InO6ScSnZn in R3 was studied in G0W0 with spin-orbit coupling, where its calculated band gap Eg equals 4.18 eV.
Within DFT-HSE06, LiNiAlBr6 in R3 is found to have a calculated band gap Eg of 3.78 eV.